[LDA] Ti3AlC2 (space group P63/mmc, hexagonal), lead substitutional on titanium (6-fold site), on 1 of 24 sublattice sites: density of states within about 0.4 eV of the Fermi level = 0.319 states/eV per atom
[WC] Ti3NbGe5Si3 (space group P2), neutral Si vacancy (next to 5 Ge, 1 Nb, 4 Si and 4 Ti), 36-atom cell: density of states within about 0.4 eV of the Fermi level = 0.423 states/eV per atom
[HISS] Ru3Cu8 (space group C2/m, monoclinic), silver substitutional on ruthenium (next to 11 Cu and 1 Ru), on 1 of 9 sublattice sites: density of states within about 0.4 eV of the Fermi level = 0.421 states/eV per atom
[LDA] SrCu (space group Pnma, orthorhombic), neutral native strontium interstitial, periodic cell with 32 atoms: density of states within about 0.4 eV of the Fermi level = 0.579 states/eV per atom
[HSE06] L12 TiPt3, gadolinium substitutional on titanium, on 1 of 8 sublattice sites: density of states within about 0.4 eV of the Fermi level = 0.206 states/eV per atom, spin polarisation near the Fermi level = 1.47 %, net spin moment of the cell = 6.985 μB, largest spin moment on one atom = 7.008 μB
[SOGGA11] YRuZn4 (space group F-43m, cubic), neutral yttrium-on-zinc antisite defect, periodic cell with 24 atoms: density of states within about 0.4 eV of the Fermi level = 0.440 states/eV per atom
[r2SCAN+SOC] BaMg6Ga4 (space group P-6m2, hexagonal): density of states within about 0.4 eV of the Fermi level = 0.297 states/eV per atom
[HSE06] SrFeRhAs2 (space group I-4m2), neutral Sr vacancy, 25-atom cell: density of states within about 0.4 eV of the Fermi level = 0.269 states/eV per atom
[PBEsol] Ti4Ir2Co4NiPtAl4 (space group I-42m) (remark: doubtful: the average over energy may be far from the value at the Fermi level itself, and can even change the other way): density of states within about 0.4 eV of the Fermi level = 0.649 states/eV per atom
[r2SCAN] Zr2TaS6, sheet (remark: doubtful): density of states within about 0.4 eV of the Fermi level = 0.399 states/eV per atom
[r2SCAN+D4] Au5Cu3 (space group Cmmm, orthorhombic), neutral vacant gold site (site 2 of 3), periodic cell with 32 atoms: density of states within about 0.4 eV of the Fermi level = 0.281 states/eV per atom
[vdW-DF3-opt2] Pd8Ga2Ge (space group Immm, orthorhombic): density of states within about 0.4 eV of the Fermi level = 0.445 states/eV per atom
[r2SCAN+D3(BJ)] TiTe2 (space group P63mc, hexagonal), arsenic substitutional on tellurium (site 1 of 2), on 1 of 16 sublattice sites: density of states within about 0.4 eV of the Fermi level = 0.374 states/eV per atom
[HISS] Cu2ZnAl2 (space group P2/c, monoclinic), gallium substitutional on zinc, on 1 of 6 sublattice sites: density of states within about 0.4 eV of the Fermi level = 0.176 states/eV per atom
[PBEsol] Sc6ZnCd4Si (space group Amm2, orthorhombic): density of states within about 0.4 eV of the Fermi level = 0.815 states/eV per atom, energy of mixing from Sc6Zn5Si and Sc6Cd5Si in the Cmmm structure = 18.25 meV/atom
[LDA] Au3Sn2Bi2 (space group C2/m, monoclinic), arsenic substitutional on bismuth, with 12.5% arsenic: density of states within about 0.4 eV of the Fermi level = 0.404 states/eV per atom